PBEsol gives tetragonal Pt4Pd3Sb (100) [I4/mmm] (film thickness 9.9 Å) a density of electronic states g(E) within roughly 0.2 eV on either side of the Fermi level of 1.074 states/eV per atom.
TM gives tetragonal Nb5SiAs2 (101) [I4/mcm] (film thickness 11.4 Å) a density of electronic states g(E) within roughly 0.2 eV on either side of the Fermi level of 0.598 states/eV per atom.
r2SCAN+D3(BJ) predicts that a sheet of PdNb2Te6 [C2/m] (1 layer) has a density of electronic states g(E) within roughly 0.2 eV on either side of the Fermi level of 0.258 states/eV per atom.
rVV10 gives a sheet of VPt2S4Te2 [C2/m] (1 layer) (remark: doubtful) a density of electronic states g(E) within roughly 0.2 eV on either side of the Fermi level of 0.449 states/eV per atom, a spin polarization around the Fermi energy of 82.47 % and a highest spin moment of any atom of 1.217 μ_B.